compound, symmetry, method, remark, maximum zone-center phonon frequency (no LO-TO splitting) [cm-1]
orthorhombic As5 In6 Sb1, "Pmm2, orthorhombic", PET-OMat-S+D3(BJ) (machine-learned potential), without LO-TO splitting, 219